Q: What does r2SCAN on r2SCAN+rVV10 geometries give for a surface Ir atom (bonded to 9 Ir, and to F of the adsorbate; level with the adsorbate-free surface's top heavy atom; Ir-Ir 2.69 to 2.75 Å, Ir-adsorbate F 1.94 Å) beside the adsorbed product of the step WF6 → WF5* + F* on bare Ir(111) slab (adsorption density 0.98 nm⁻²) (remark: the product may have lower forms)?
A: The net Bader charge of the iridium atom in the ground state is 0.33 e and the Q_Bader of Ir (final state, incl. core-hole charge) is 0.14 e.